Simulation summary

Calculations on Sr$_2$LaNbO$_6$ (Fm-3m) with PBEsol yield a volume of 15.7 Å³ per atom.
With MACE-MPA-0+D3(BJ) (machine-learned potential), we obtain for AuPSeS (P1) a volume of 23.1 Å³ per atom.
With HSE06, we obtain for NaSe (R3m) a calculated band gap of 1.38 eV.
With HSE06, we obtain for Co$_3$NiF$_4$Br$_4$ (Cm) (remark: doubtful: it includes the strain energy of another functional's geometry) an energy of mixing from CoFBr and NiFBr in the P21/m structure of 0.301 meV/atom.